Calculated properties

* CHCCC adsorbed on the Ru(101̄5) surface: r2SCAN+rVV10//rev-vdW-DF2 (remark: the same calculation in rev-vdW-DF2 missed its lab check) formation energy relative to CH₄(g) and H₂(g) 4.98 eV
* N_O in a-InGaZnO₄, fourfold-coordinated O site, originally 1.90 Å from Ga, 2.13 Å from Zn, 2.18 and 2.25 Å from two In, Fermi level at the bottom of the conduction band, ½N₂ and ½O₂ as references: DD-PBE0 (remark: a learned potential made the glass; not checked against measurements, and a related check on crystals missed; a single hole may be bound too weakly; one site in one model) E^f (q = 0) 4.84 eV
* CCHCHCCHC(C)O adsorbed on the Rh(211) surface: rev-vdW-DF2 (remark: this method missed its lab check) reaction energy to form it from the gases CH₄, H₂O and H₂ 7.41 eV
* adsorbed H atom on CO-precovered Mo(110), CO precoverage 7.1 × 10¹⁴ cm⁻², lateral cell area: 1.12 nm²: RPBE//rev-vdW-DF2 (remark: the same calculation in rev-vdW-DF2 missed its lab check on clean surfaces) E_form (ref. H₂(g)) -0.43 eV, coverage-induced change in adsorption energy from the clean surface (positive if weaker) 0.15 eV
* IrO(EtCp) adsorbed on Ir(111): r2SCAN+rVV10//rev-vdW-DF2 (remark: the same calculation in rev-vdW-DF2 missed its lab check) formation energy relative to Ir(s), CH₄(g), H₂O(g) and H₂(g) 7.18 eV